Calculated properties

a polar orthorhombic HfO2(001) thin film (space group Pca2_1) with nickel-terminated NiSi2(001) top and bottom electrodes shorted together (8 cation layers, fluorite (C1) NiSi2 pseudomorphic to the film, single ferroelectric domain, abrupt junctions, P relative to centrosymmetric cubic fluorite) was studied in self-consistent HSE06 on r2SCAN+rVV10 geometries (remark: not checked against measurements; the electrode is strained by up to 6.7%; sensitive to the k-mesh; a hybrid is unreliable in the metal), where its out-of-plane electric field in the film (negative when opposite to the polarization) equals 1.5 MV/cm. a ferroelectric Pca2_1 ZrO2(001) film sandwiched between W(110) electrodes under short-circuit conditions (8 cation planes thick, bcc W strained to fit the film, abrupt single-domain model, polarization counted from cubic fluorite, with 1/2 N added for each outermost cation at its top interface, polarized away from the top interface) was studied in PBEsol on r2SCAN+rVV10 geometries (remark: not checked against measurements), where its out-of-plane electric field in the film (negative when opposite to the polarization) equals 2.2 MV/cm.